Relaxed structures from a DFT study of the etch step (*N)(*O)2Si(NH2) + HF(g) + NH3(g) → (*N)(*O)SiF(NH2) + *OH + NH3(g) (HF breaking the Si-O back bond, with NH3 as the proton's relay) on amorphous Si2N2O with 1.7 NH2, 3.4 OH and 3.4 NH per nm²

They can include metastable forms, forms that only their symmetry keeps from distorting, and reference structures, such as a clean host or a free molecule. Many lattices were held, and may come from another functional. Learned potentials proposed many of the starting structures, and made any amorphous part.

A slab (1 F, 25 H, 38 N, 18 O and 35 Si atoms), relaxed in r2SCAN+rVV10 with the first 43 atoms held:
117
Lattice="10.922 0 0 0.0679 10.7905 0 0 0 27.5" pbc="T T F"
H 0.708 9.594 6
H 10.115 7.177 6.79
N 0.896 10.101 6.853
H 7.609 5.787 6.981
H 4.85 7.588 7.139
H 3.106 3.447 7.18
H 0.412 4.178 7.151
H 6.426 8.573 7.28
H 3.903 5.499 7.486
H 7.761 3.693 7.649
O 9.733 1.228 7.785
H 4.053 0.94 7.923
N 7.094 8.241 7.956
Si 10.594 10.637 7.956
N 2.712 3.195 8.079
Si 4.576 6.609 8.206
Si 7.427 6.565 8.23
Si 10.137 7.73 8.165
N 9.49 9.339 8.226
N 7.232 0.273 8.261
Si 1.631 9.395 8.302
H 3.095 9.39 8.338
N 7.762 3.069 8.437
Si 1.142 3.917 8.402
H 6.286 0.528 8.525
Si 8.35 1.501 8.583
N 0.922 7.84 8.628
Si 3.59 1.934 8.909
Si 7.85 9.495 8.861
N 6.018 6.035 9.082
N 8.939 6.819 9.06
N 0.775 10.541 9.269
N 3.588 7.161 9.469
O 0.424 2.97 9.571
N 1.164 5.246 9.554
Si 1.85 6.815 9.665
O 4.874 2.335 9.835
O 2.588 1.441 10.069
Si 8.107 3.356 10.133
N 8.503 1.684 10.305
N 9.365 4.446 10.44
Si 9.002 6.091 10.548
Si 0.161 4.258 10.594
Si 1.461 0.436 10.605
N 7.651 9.643 10.595
Si 6.161 5.451 10.731
N 6.682 3.817 10.947
Si 7.772 0.519 11.23
Si 3.837 7.148 11.177
O 2.465 10.027 11.242
Si 5.578 2.549 11.296
O 10.352 6.6 11.278
N 2.107 7.248 11.344
N 7.52 6.274 11.43
O 4.774 5.838 11.488
N 0.441 1.033 11.893
N 6.277 1.086 11.93
Si 1.823 8.78 12.049
O 4.432 8.347 12.089
N 0.157 9.112 12.082
N 0.436 4.026 12.314
Si 7.964 9.198 12.303
O 4.702 3.282 12.438
Si 10.444 7.636 12.54
N 8.799 10.72 12.504
Si 10.456 10.608 12.671
Si 0.836 2.423 12.86
N 8.844 7.911 12.932
Si 8.008 6.399 13.081
N 2.454 2.227 13.308
Si 5.909 0.168 13.386
N 6.625 9.34 13.372
Si 4.039 8.958 13.602
Si 3.726 3.295 13.7
Si 10.827 5.098 13.698
N 0.438 6.761 13.679
N 2.364 8.679 13.681
N 4.286 10.677 13.66
N 9.094 5.261 13.849
O 10.893 2.159 14.248
O 3.293 4.762 14.203
O 10.619 10.477 14.321
Si 3.15 1.041 14.363
N 7.059 6.606 14.475
O 6.539 0.949 14.689
Si 1.46 7.673 14.738
Si 6.49 8.231 14.777
N 4.805 8.217 14.905
N 4.233 2.288 15.025
N 0.691 4.563 15.122
Si 0.259 0.884 15.216
Si 8.324 5.752 15.38
H 4.296 7.491 15.401
H 10.958 9.21 15.362
N 1.93 0.569 15.451
H 0.343 3.717 15.547
Si 2.302 5.003 15.51
Si 5.543 1.548 15.807
N 2.394 6.68 15.777
O 0.584 8.542 15.821
H 2.189 10.559 16.046
H 9.968 7.384 16.073
O 7.24 8.814 16.087
H 7.281 3.862 16.327
O 7.921 4.611 16.418
N 9.177 6.837 16.4
H 7.977 8.237 16.399
H 3.284 3.348 16.516
F 4.854 0.36 16.634
O 10.392 1.011 16.625
H 2.307 6.965 16.747
O 2.809 4.15 16.8
N 6.443 2.504 16.891
H 7.288 2.052 17.229
H 9.402 6.444 17.304
H 10.921 1.209 17.401
H 5.947 2.903 17.679

A slab (1 F, 25 H, 38 N, 18 O and 35 Si atoms), relaxed in r2SCAN+rVV10 with the first 43 atoms held:
117
Lattice="10.922 0 0 0.0679 10.7905 0 0 0 27.5" pbc="T T F"
H 0.708 9.594 6
H 10.115 7.177 6.79
N 0.896 10.101 6.853
H 7.609 5.787 6.981
H 4.85 7.588 7.139
H 3.106 3.447 7.18
H 0.412 4.178 7.151
H 6.426 8.573 7.28
H 3.903 5.499 7.486
H 7.761 3.693 7.649
O 9.733 1.228 7.785
H 4.053 0.94 7.923
N 7.094 8.241 7.956
Si 10.594 10.637 7.956
N 2.712 3.195 8.079
Si 4.576 6.609 8.206
Si 7.427 6.565 8.23
Si 10.137 7.73 8.165
N 9.49 9.339 8.226
N 7.232 0.273 8.261
Si 1.631 9.395 8.302
H 3.095 9.39 8.338
N 7.762 3.069 8.437
Si 1.142 3.917 8.402
H 6.286 0.528 8.525
Si 8.35 1.501 8.583
N 0.922 7.84 8.628
Si 3.59 1.934 8.909
Si 7.85 9.495 8.861
N 6.018 6.035 9.082
N 8.939 6.819 9.06
N 0.775 10.541 9.269
N 3.588 7.161 9.469
O 0.424 2.97 9.571
N 1.164 5.246 9.554
Si 1.85 6.815 9.665
O 4.874 2.335 9.835
O 2.588 1.441 10.069
Si 8.107 3.356 10.133
N 8.503 1.684 10.305
N 9.365 4.446 10.44
Si 9.002 6.091 10.548
Si 0.161 4.258 10.594
Si 1.464 0.434 10.605
N 7.643 9.654 10.603
Si 6.157 5.45 10.727
N 6.68 3.817 10.952
Si 7.763 0.531 11.24
Si 3.836 7.153 11.182
O 2.469 10.029 11.249
Si 5.568 2.552 11.307
O 10.352 6.598 11.272
N 2.109 7.251 11.345
N 7.516 6.285 11.412
O 4.777 5.846 11.49
N 0.439 1.035 11.881
N 6.278 1.1 11.966
O 4.42 8.347 12.114
Si 1.823 8.782 12.056
N 0.154 9.111 12.054
N 0.447 4.017 12.306
Si 7.961 9.218 12.314
O 4.686 3.284 12.443
Si 10.444 7.641 12.527
N 8.801 10.734 12.51
Si 10.461 10.606 12.653
Si 0.836 2.412 12.862
N 8.844 7.923 12.924
Si 8.015 6.417 13.045
N 2.447 2.212 13.324
Si 5.903 0.193 13.44
N 6.641 9.362 13.411
Si 4.019 8.958 13.629
Si 3.723 3.279 13.722
Si 10.845 5.095 13.672
N 0.433 6.757 13.661
N 2.338 8.687 13.701
N 4.28 10.672 13.695
N 9.101 5.247 13.771
O 10.869 2.142 14.241
O 3.296 4.754 14.213
O 10.649 10.451 14.291
Si 3.138 1.039 14.402
N 7.056 6.576 14.442
O 6.511 0.992 14.756
Si 1.417 7.675 14.751
Si 6.494 8.208 14.768
N 4.811 8.191 14.908
N 4.23 2.276 15.039
N 0.686 4.562 15.11
Si 0.242 0.862 15.218
H 7.849 3.436 15.327
Si 8.255 5.592 15.272
H 4.296 7.469 15.403
H 10.844 9.142 15.39
N 1.906 0.597 15.491
H 0.382 3.681 15.497
Si 2.299 5.011 15.513
N 2.372 6.69 15.774
O 0.464 8.463 15.832
Si 5.491 1.529 15.918
O 7.748 4.186 15.926
O 7.3 8.761 16.069
H 2.196 10.724 16.226
H 9.74 7.121 16.291
N 8.998 6.465 16.537
H 7.828 8.083 16.53
F 4.768 0.278 16.618
H 9.445 0.821 16.644
O 10.398 0.965 16.635
H 3.329 3.417 16.615
H 2.295 6.964 16.748
O 2.797 4.202 16.826
N 6.229 2.287 17.215
H 6.698 3.178 17.173
H 9.3 5.918 17.333
H 5.979 1.993 18.145

A slab (1 F, 25 H, 38 N, 18 O and 35 Si atoms), relaxed in r2SCAN+rVV10 with the first 43 atoms held:
117
Lattice="10.922 0 0 0.0679 10.7905 0 0 0 27.5" pbc="T T F"
H 0.708 9.594 6
H 10.115 7.177 6.79
N 0.896 10.101 6.853
H 7.609 5.787 6.981
H 4.85 7.588 7.139
H 3.106 3.447 7.18
H 0.412 4.178 7.151
H 6.426 8.573 7.28
H 3.903 5.499 7.486
H 7.761 3.693 7.649
O 9.733 1.228 7.785
H 4.053 0.94 7.923
N 7.094 8.241 7.956
Si 10.594 10.637 7.956
N 2.712 3.195 8.079
Si 4.576 6.609 8.206
Si 7.427 6.565 8.23
Si 10.137 7.73 8.165
N 9.49 9.339 8.226
N 7.232 0.273 8.261
Si 1.631 9.395 8.302
H 3.095 9.39 8.338
N 7.762 3.069 8.437
Si 1.142 3.917 8.402
H 6.286 0.528 8.525
Si 8.35 1.501 8.583
N 0.922 7.84 8.628
Si 3.59 1.934 8.909
Si 7.85 9.495 8.861
N 6.018 6.035 9.082
N 8.939 6.819 9.06
N 0.775 10.541 9.269
N 3.588 7.161 9.469
O 0.424 2.97 9.571
N 1.164 5.246 9.554
Si 1.85 6.815 9.665
O 4.874 2.335 9.835
O 2.588 1.441 10.069
Si 8.107 3.356 10.133
N 8.503 1.684 10.305
N 9.365 4.446 10.44
Si 9.002 6.091 10.548
Si 0.161 4.258 10.594
Si 1.456 0.442 10.609
N 7.676 9.66 10.611
Si 6.158 5.466 10.727
N 6.684 3.828 10.957
Si 3.83 7.186 11.188
Si 7.76 0.538 11.253
Si 5.554 2.572 11.3
O 10.34 6.607 11.283
N 2.099 7.261 11.345
O 2.45 10.039 11.272
N 7.519 6.314 11.375
O 4.798 5.905 11.503
N 0.44 1.045 11.897
N 6.249 1.096 11.947
O 4.368 8.393 12.138
Si 1.806 8.786 12.07
N 0.131 9.115 12.074
O 4.588 3.385 12.311
N 0.439 4.008 12.32
Si 7.956 9.198 12.315
Si 10.424 7.642 12.544
N 8.785 10.737 12.56
Si 10.468 10.619 12.688
Si 0.867 2.41 12.888
Si 7.991 6.409 13.014
N 8.825 7.907 12.966
Si 5.923 0.152 13.431
N 2.484 2.215 13.363
N 6.607 9.283 13.371
Si 3.691 3.377 13.639
Si 10.748 5.078 13.676
N 8.992 5.157 13.714
N 0.374 6.741 13.68
N 2.304 8.687 13.723
Si 3.982 8.98 13.671
N 4.334 10.688 13.8
O 3.169 4.797 14.207
O 0.018 2.137 14.288
N 6.866 6.422 14.28
O 10.726 10.478 14.317
H 7.688 0.889 14.442
Si 3.299 1.147 14.48
O 6.74 0.898 14.643
Si 6.445 8.08 14.691
Si 1.369 7.669 14.77
N 4.436 2.437 14.893
N 4.774 8.183 14.938
O 6.911 3.721 15.03
Si 7.796 5.093 14.998
N 0.529 4.588 15.148
Si 0.376 0.862 15.254
H 4.228 7.459 15.401
N 2.054 0.659 15.545
H 0.252 3.695 15.527
Si 2.153 4.993 15.523
H 10.769 9.094 15.478
N 2.324 6.675 15.795
Si 5.71 2.992 15.873
O 0.461 8.459 15.877
O 7.364 8.498 15.976
H 2.327 10.784 16.283
H 7.837 7.758 16.381
N 8.446 5.46 16.531
H 9.438 5.67 16.552
H 9.613 0.717 16.726
O 10.55 0.931 16.685
H 5.188 5.193 16.68
O 2.487 4.097 16.814
H 2.126 6.921 16.761
F 6.231 1.943 16.945
H 3.457 4.044 17.034
N 5.147 4.226 16.982
H 8.196 4.897 17.331
H 5.519 4.157 17.921

A slab (1 F, 28 H, 39 N, 18 O and 35 Si atoms), relaxed in r2SCAN+rVV10 with the first 43 atoms held:
121
Lattice="10.922 0 0 0.0679 10.7905 0 0 0 27.5" pbc="T T F"
H 0.708 9.594 6
H 10.115 7.177 6.79
N 0.896 10.101 6.853
H 7.609 5.787 6.981
H 4.85 7.588 7.139
H 3.106 3.447 7.18
H 0.412 4.178 7.151
H 6.426 8.573 7.28
H 3.903 5.499 7.486
H 7.761 3.693 7.649
O 9.733 1.228 7.785
H 4.053 0.94 7.923
N 7.094 8.241 7.956
Si 10.594 10.637 7.956
N 2.712 3.195 8.079
Si 4.576 6.609 8.206
Si 7.427 6.565 8.23
Si 10.137 7.73 8.165
N 9.49 9.339 8.226
N 7.232 0.273 8.261
Si 1.631 9.395 8.302
H 3.095 9.39 8.338
N 7.762 3.069 8.437
Si 1.142 3.917 8.402
H 6.286 0.528 8.525
Si 8.35 1.501 8.583
N 0.922 7.84 8.628
Si 3.59 1.934 8.909
Si 7.85 9.495 8.861
N 6.018 6.035 9.082
N 8.939 6.819 9.06
N 0.775 10.541 9.269
N 3.588 7.161 9.469
O 0.424 2.97 9.571
N 1.164 5.246 9.554
Si 1.85 6.815 9.665
O 4.874 2.335 9.835
O 2.588 1.441 10.069
Si 8.107 3.356 10.133
N 8.503 1.684 10.305
N 9.365 4.446 10.44
Si 9.002 6.091 10.548
Si 0.161 4.258 10.594
Si 1.455 0.441 10.61
N 7.656 9.655 10.615
Si 6.158 5.461 10.725
N 6.685 3.826 10.955
Si 3.831 7.175 11.19
Si 7.769 0.535 11.255
Si 5.567 2.562 11.292
O 10.329 6.613 11.297
N 2.099 7.256 11.347
O 2.444 10.031 11.272
N 7.521 6.307 11.371
O 4.789 5.883 11.493
N 0.431 1.042 11.887
N 6.262 1.098 11.958
Si 1.793 8.779 12.068
N 0.123 9.109 12.088
O 4.392 8.367 12.15
O 4.616 3.35 12.331
N 0.415 4.026 12.323
Si 7.961 9.214 12.328
N 8.796 10.731 12.542
Si 10.414 7.64 12.564
Si 10.467 10.623 12.699
Si 0.825 2.421 12.872
Si 7.989 6.408 13.008
N 8.81 7.909 12.983
N 2.448 2.235 13.326
Si 5.911 0.182 13.443
N 6.632 9.336 13.43
Si 3.673 3.372 13.617
Si 10.74 5.069 13.721
N 0.359 6.737 13.705
N 2.3 8.675 13.717
Si 3.968 8.985 13.659
N 4.298 10.692 13.748
N 8.972 5.167 13.776
O 3.178 4.823 14.118
O 10.883 2.166 14.25
N 6.787 6.417 14.197
O 10.72 10.488 14.324
Si 3.217 1.123 14.419
O 6.594 1.023 14.68
Si 6.412 8.059 14.661
O 6.783 3.709 14.83
Si 1.365 7.672 14.779
N 4.343 2.419 14.92
Si 7.661 5.074 14.947
N 4.761 8.231 14.961
N 0.607 4.57 15.16
Si 0.278 0.922 15.274
Si 5.998 2.381 15.366
H 4.221 7.491 15.412
H 10.865 9.18 15.437
N 1.987 0.685 15.51
Si 2.239 5.015 15.476
H 0.283 3.727 15.612
N 2.343 6.685 15.791
O 0.485 8.5 15.877
O 7.356 8.331 15.992
H 2.247 10.771 16.215
H 7.839 7.521 16.274
H 3.326 3.375 16.422
N 8.108 5.539 16.541
O 10.399 1.027 16.636
O 2.833 4.159 16.724
H 7.887 9.818 16.683
H 2.176 6.92 16.765
H 9.038 0.264 16.909
H 9.761 2.089 16.919
H 8.945 5.058 16.869
H 7.365 0.603 17.144
N 6.271 2.24 17.06
F 9.122 2.931 17.148
H 7.388 5.355 17.235
N 8.162 10.66 17.23
H 7.118 2.705 17.387
H 5.499 2.394 17.694
H 8.248 10.398 18.207

A slab (24 H, 38 N, 18 O and 35 Si atoms), relaxed in r2SCAN+rVV10 with the first 43 atoms held:
115
Lattice="10.922 0 0 0.0679 10.7905 0 0 0 27.5" pbc="T T F"
H 0.708 9.594 6
H 10.115 7.177 6.79
N 0.896 10.101 6.853
H 7.609 5.787 6.981
H 4.85 7.588 7.139
H 3.106 3.447 7.18
H 0.412 4.178 7.151
H 6.426 8.573 7.28
H 3.903 5.499 7.486
H 7.761 3.693 7.649
O 9.733 1.228 7.785
H 4.053 0.94 7.923
N 7.094 8.241 7.956
Si 10.594 10.637 7.956
N 2.712 3.195 8.079
Si 4.576 6.609 8.206
Si 7.427 6.565 8.23
Si 10.137 7.73 8.165
N 9.49 9.339 8.226
N 7.232 0.273 8.261
Si 1.631 9.395 8.302
H 3.095 9.39 8.338
N 7.762 3.069 8.437
Si 1.142 3.917 8.402
H 6.286 0.528 8.525
Si 8.35 1.501 8.583
N 0.922 7.84 8.628
Si 3.59 1.934 8.909
Si 7.85 9.495 8.861
N 6.018 6.035 9.082
N 8.939 6.819 9.06
N 0.775 10.541 9.269
N 3.588 7.161 9.469
O 0.424 2.97 9.571
N 1.164 5.246 9.554
Si 1.85 6.815 9.665
O 4.874 2.335 9.835
O 2.588 1.441 10.069
Si 8.107 3.356 10.133
N 8.503 1.684 10.305
N 9.365 4.446 10.44
Si 9.002 6.091 10.548
Si 0.161 4.258 10.594
Si 1.458 0.44 10.607
N 7.651 9.655 10.613
Si 6.161 5.464 10.727
N 6.686 3.827 10.955
Si 3.834 7.177 11.188
Si 7.762 0.536 11.251
Si 5.566 2.564 11.292
O 10.336 6.604 11.292
N 2.103 7.256 11.348
O 2.451 10.036 11.27
N 7.522 6.308 11.382
O 4.794 5.888 11.497
N 0.432 1.042 11.884
N 6.262 1.104 11.96
O 4.393 8.374 12.141
Si 1.804 8.781 12.065
N 0.132 9.107 12.063
O 4.605 3.358 12.315
N 0.42 4.018 12.324
Si 7.954 9.215 12.329
Si 10.419 7.642 12.549
N 8.796 10.732 12.532
Si 10.463 10.612 12.668
Si 0.833 2.416 12.87
Si 7.993 6.416 13.023
N 8.82 7.915 12.97
N 2.45 2.229 13.33
N 6.636 9.344 13.435
Si 5.926 0.192 13.459
Si 3.677 3.372 13.613
Si 10.75 5.079 13.705
N 0.364 6.747 13.698
N 2.307 8.685 13.715
Si 3.985 8.982 13.658
N 8.988 5.165 13.755
N 4.312 10.69 13.757
O 3.178 4.82 14.117
O 10.907 2.143 14.271
N 6.849 6.441 14.268
O 10.72 10.46 14.295
Si 3.242 1.128 14.419
O 6.607 1.055 14.678
Si 6.442 8.094 14.712
Si 1.372 7.678 14.772
N 4.357 2.424 14.899
O 6.807 3.737 14.943
Si 7.727 5.077 14.983
N 4.772 8.216 14.95
Si 0.33 0.86 15.226
N 0.599 4.579 15.157
Si 5.998 2.391 15.401
H 4.239 7.473 15.401
N 2.012 0.668 15.518
H 0.342 3.672 15.517
Si 2.241 5.016 15.474
H 10.775 9.094 15.491
N 2.344 6.686 15.779
O 0.486 8.479 15.89
O 7.349 8.473 16.02
H 2.279 10.734 16.202
H 7.824 7.716 16.393
H 3.419 3.461 16.523
N 8.34 5.386 16.54
H 9.556 0.643 16.63
O 10.478 0.919 16.649
H 9.341 5.499 16.641
O 2.781 4.159 16.739
H 2.214 6.928 16.756
N 6.118 2.345 17.1
H 7.922 4.992 17.369
H 7.009 2.557 17.526
H 5.685 1.578 17.597

A slab (24 H, 38 N, 18 O and 35 Si atoms), relaxed in r2SCAN+rVV10 with the first 43 atoms held:
115
Lattice="10.922 0 0 0.0679 10.7905 0 0 0 27.5" pbc="T T F"
H 0.708 9.594 6
H 10.115 7.177 6.79
N 0.896 10.101 6.853
H 7.609 5.787 6.981
H 4.85 7.588 7.139
H 3.106 3.447 7.18
H 0.412 4.178 7.151
H 6.426 8.573 7.28
H 3.903 5.499 7.486
H 7.761 3.693 7.649
O 9.733 1.228 7.785
H 4.053 0.94 7.923
N 7.094 8.241 7.956
Si 10.594 10.637 7.956
N 2.712 3.195 8.079
Si 4.576 6.609 8.206
Si 7.427 6.565 8.23
Si 10.137 7.73 8.165
N 9.49 9.339 8.226
N 7.232 0.273 8.261
Si 1.631 9.395 8.302
H 3.095 9.39 8.338
N 7.762 3.069 8.437
Si 1.142 3.917 8.402
H 6.286 0.528 8.525
Si 8.35 1.501 8.583
N 0.922 7.84 8.628
Si 3.59 1.934 8.909
Si 7.85 9.495 8.861
N 6.018 6.035 9.082
N 8.939 6.819 9.06
N 0.775 10.541 9.269
N 3.588 7.161 9.469
O 0.424 2.97 9.571
N 1.164 5.246 9.554
Si 1.85 6.815 9.665
O 4.874 2.335 9.835
O 2.588 1.441 10.069
Si 8.107 3.356 10.133
N 8.503 1.684 10.305
N 9.365 4.446 10.44
Si 9.002 6.091 10.548
Si 0.161 4.258 10.594
Si 1.459 0.438 10.608
N 7.656 9.655 10.61
Si 6.165 5.467 10.731
N 6.688 3.829 10.955
Si 3.833 7.173 11.189
Si 7.766 0.535 11.253
Si 5.568 2.565 11.289
O 10.337 6.614 11.284
N 2.102 7.256 11.347
O 2.453 10.035 11.272
N 7.524 6.314 11.395
O 4.796 5.887 11.499
N 0.431 1.038 11.884
N 6.264 1.103 11.96
O 4.389 8.367 12.147
Si 1.811 8.78 12.07
N 0.14 9.109 12.086
O 4.596 3.358 12.298
N 0.423 4.019 12.317
Si 7.958 9.207 12.32
N 8.797 10.727 12.534
Si 10.43 7.637 12.552
Si 10.464 10.614 12.68
Si 0.831 2.419 12.86
Si 8.009 6.418 13.039
N 8.833 7.92 12.983
N 2.448 2.225 13.322
Si 5.921 0.174 13.445
N 6.629 9.328 13.409
Si 3.676 3.369 13.6
Si 10.744 5.064 13.71
N 0.371 6.729 13.693
N 2.311 8.672 13.722
Si 3.987 8.97 13.667
N 8.984 5.151 13.75
N 4.307 10.679 13.752
O 3.179 4.818 14.103
O 10.892 2.157 14.251
N 6.901 6.471 14.319
O 10.708 10.484 14.319
Si 3.241 1.123 14.409
O 6.605 1.012 14.683
Si 6.444 8.112 14.725
O 6.725 3.737 14.8
Si 1.375 7.658 14.771
N 4.358 2.415 14.882
Si 7.703 5.032 14.977
N 4.776 8.213 14.965
N 0.614 4.562 15.146
Si 0.327 0.902 15.23
Si 6.016 2.375 15.352
H 4.251 7.462 15.412
H 10.88 9.18 15.414
N 2.007 0.678 15.513
Si 2.248 5.003 15.465
H 0.302 3.713 15.589
N 2.344 6.671 15.784
O 0.469 8.481 15.859
H 8.209 8.431 16.062
O 7.259 8.584 16.063
H 2.272 10.755 16.208
H 3.342 3.364 16.435
N 8.2 5.058 16.586
H 9.542 0.99 16.656
O 10.505 1.007 16.663
O 2.826 4.14 16.714
H 2.219 6.916 16.762
H 8.978 5.621 16.895
N 6.355 2.265 17.023
H 8.081 4.226 17.146
H 6.257 1.355 17.455
H 5.988 2.977 17.641

A slab (1 F, 28 H, 39 N, 18 O and 35 Si atoms), relaxed in r2SCAN+rVV10 with the first 43 atoms held:
121
Lattice="10.922 0 0 0.0679 10.7905 0 0 0 27.5" pbc="T T F"
H 0.708 9.594 6
H 10.115 7.177 6.79
N 0.896 10.101 6.853
H 7.609 5.787 6.981
H 4.85 7.588 7.139
H 3.106 3.447 7.18
H 0.412 4.178 7.151
H 6.426 8.573 7.28
H 3.903 5.499 7.486
H 7.761 3.693 7.649
O 9.733 1.228 7.785
H 4.053 0.94 7.923
N 7.094 8.241 7.956
Si 10.594 10.637 7.956
N 2.712 3.195 8.079
Si 4.576 6.609 8.206
Si 7.427 6.565 8.23
Si 10.137 7.73 8.165
N 9.49 9.339 8.226
N 7.232 0.273 8.261
Si 1.631 9.395 8.302
H 3.095 9.39 8.338
N 7.762 3.069 8.437
Si 1.142 3.917 8.402
H 6.286 0.528 8.525
Si 8.35 1.501 8.583
N 0.922 7.84 8.628
Si 3.59 1.934 8.909
Si 7.85 9.495 8.861
N 6.018 6.035 9.082
N 8.939 6.819 9.06
N 0.775 10.541 9.269
N 3.588 7.161 9.469
O 0.424 2.97 9.571
N 1.164 5.246 9.554
Si 1.85 6.815 9.665
O 4.874 2.335 9.835
O 2.588 1.441 10.069
Si 8.107 3.356 10.133
N 8.503 1.684 10.305
N 9.365 4.446 10.44
Si 9.002 6.091 10.548
Si 0.161 4.258 10.594
Si 1.452 0.443 10.609
N 7.652 9.663 10.62
Si 6.161 5.466 10.727
N 6.688 3.83 10.954
Si 3.835 7.181 11.187
Si 7.769 0.543 11.266
Si 5.568 2.569 11.29
O 10.336 6.616 11.286
N 2.104 7.262 11.346
O 2.445 10.04 11.277
N 7.52 6.313 11.381
O 4.796 5.895 11.498
N 0.413 1.039 11.878
N 6.278 1.123 11.994
O 4.404 8.376 12.139
Si 1.8 8.783 12.07
N 0.13 9.112 12.092
O 4.587 3.383 12.275
N 0.421 4.021 12.315
Si 7.962 9.216 12.334
N 8.797 10.732 12.55
Si 10.42 7.64 12.555
Si 10.465 10.619 12.703
Si 0.815 2.415 12.855
Si 8.001 6.406 13.02
N 8.819 7.91 12.976
N 2.441 2.221 13.271
Si 5.935 0.198 13.485
N 6.651 9.346 13.458
Si 3.645 3.383 13.558
N 8.984 5.146 13.722
Si 10.743 5.069 13.697
N 0.365 6.736 13.696
N 2.315 8.674 13.716
Si 3.987 8.981 13.653
N 4.319 10.686 13.74
O 3.135 4.827 14.068
O 10.899 2.162 14.257
N 6.869 6.429 14.28
O 10.723 10.491 14.331
Si 3.234 1.126 14.366
Si 6.436 8.07 14.692
O 6.572 1.03 14.761
N 4.328 2.44 14.837
Si 1.376 7.668 14.77
O 6.791 3.707 14.887
N 4.773 8.209 14.949
Si 7.731 5.031 14.967
N 0.588 4.577 15.152
Si 0.333 0.912 15.258
Si 5.941 2.408 15.399
Si 2.228 5.007 15.448
H 4.233 7.466 15.394
N 2.029 0.666 15.467
H 10.85 9.158 15.466
H 0.29 3.706 15.566
N 2.349 6.671 15.779
O 0.49 8.479 15.878
O 7.346 8.438 16.029
H 2.309 10.764 16.179
H 3.283 3.326 16.334
H 7.714 7.649 16.455
N 8.309 5.266 16.552
H 9.24 5.671 16.587
O 10.589 1.005 16.698
O 2.822 4.116 16.672
H 2.198 6.907 16.755
H 7.769 10.116 16.762
H 9.83 1.646 16.905
N 5.884 2.307 17.112
H 8.329 4.412 17.111
H 8.148 0.956 17.341
F 8.62 2.351 17.267
N 7.595 0.038 17.497
H 6.619 0.359 17.51
H 5.086 2.76 17.541
H 6.746 2.599 17.57
H 7.916 10.419 18.39

A slab (1 F, 28 H, 39 N, 18 O and 35 Si atoms), relaxed in r2SCAN+rVV10 with the first 43 atoms held:
121
Lattice="10.922 0 0 0.0679 10.7905 0 0 0 27.5" pbc="T T F"
H 0.708 9.594 6
H 10.115 7.177 6.79
N 0.896 10.101 6.853
H 7.609 5.787 6.981
H 4.85 7.588 7.139
H 3.106 3.447 7.18
H 0.412 4.178 7.151
H 6.426 8.573 7.28
H 3.903 5.499 7.486
H 7.761 3.693 7.649
O 9.733 1.228 7.785
H 4.053 0.94 7.923
N 7.094 8.241 7.956
Si 10.594 10.637 7.956
N 2.712 3.195 8.079
Si 4.576 6.609 8.206
Si 7.427 6.565 8.23
Si 10.137 7.73 8.165
N 9.49 9.339 8.226
N 7.232 0.273 8.261
Si 1.631 9.395 8.302
H 3.095 9.39 8.338
N 7.762 3.069 8.437
Si 1.142 3.917 8.402
H 6.286 0.528 8.525
Si 8.35 1.501 8.583
N 0.922 7.84 8.628
Si 3.59 1.934 8.909
Si 7.85 9.495 8.861
N 6.018 6.035 9.082
N 8.939 6.819 9.06
N 0.775 10.541 9.269
N 3.588 7.161 9.469
O 0.424 2.97 9.571
N 1.164 5.246 9.554
Si 1.85 6.815 9.665
O 4.874 2.335 9.835
O 2.588 1.441 10.069
Si 8.107 3.356 10.133
N 8.503 1.684 10.305
N 9.365 4.446 10.44
Si 9.002 6.091 10.548
Si 0.161 4.258 10.594
Si 1.451 0.444 10.609
N 7.656 9.66 10.623
Si 6.16 5.466 10.727
N 6.688 3.829 10.953
Si 3.835 7.182 11.186
Si 7.771 0.539 11.265
Si 5.568 2.568 11.29
O 10.334 6.621 11.284
N 2.102 7.265 11.345
O 2.442 10.039 11.277
N 7.52 6.313 11.377
O 4.795 5.895 11.497
N 0.418 1.04 11.885
N 6.273 1.115 11.984
O 4.405 8.38 12.133
Si 1.797 8.784 12.071
N 0.127 9.116 12.109
O 4.594 3.38 12.283
N 0.427 4.024 12.313
Si 7.961 9.212 12.341
Si 10.418 7.639 12.559
N 8.794 10.732 12.555
Si 10.463 10.625 12.712
Si 0.826 2.421 12.854
Si 7.998 6.4 13.017
N 8.817 7.906 12.982
N 2.45 2.225 13.278
Si 5.93 0.187 13.47
N 6.654 9.337 13.473
Si 3.656 3.385 13.57
Si 3.986 8.978 13.649
N 8.99 5.146 13.719
Si 10.748 5.07 13.698
N 0.371 6.735 13.692
N 2.314 8.676 13.714
N 4.318 10.684 13.74
O 3.147 4.827 14.082
O 10.905 2.179 14.253
N 6.857 6.408 14.265
Si 3.241 1.128 14.371
O 10.706 10.518 14.35
O 6.586 1.03 14.733
Si 6.424 8.043 14.708
N 4.341 2.436 14.848
Si 1.376 7.669 14.769
O 6.818 3.688 14.876
N 4.76 8.194 14.937
Si 7.736 5.026 14.965
N 0.592 4.582 15.154
Si 0.342 0.942 15.264
Si 5.954 2.406 15.408
H 4.209 7.467 15.394
H 10.884 9.191 15.404
N 2.032 0.675 15.471
Si 2.231 5.011 15.457
H 0.284 3.726 15.589
N 2.344 6.677 15.784
O 0.477 8.497 15.854
H 7.621 0.119 16.069
O 7.297 8.361 16.07
H 2.246 0.007 16.204
H 3.314 3.353 16.368
N 8.307 5.286 16.546
H 7.636 7.549 16.479
H 9.241 5.685 16.58
O 10.594 1.051 16.701
O 2.817 4.127 16.687
H 2.203 6.918 16.76
N 7.985 0.039 17.028
H 9.893 1.739 16.989
H 8.896 10.261 17.013
N 5.966 2.279 17.1
H 8.307 4.458 17.143
H 8.225 1.033 17.356
F 8.722 2.444 17.45
H 6.823 2.543 17.58
H 5.146 2.574 17.61
H 7.334 10.375 17.581
